Computed values

When MgBe2As2 (space group P-3m1) is calculated with DFT-PBE, the calculated band gap is 0.41 eV.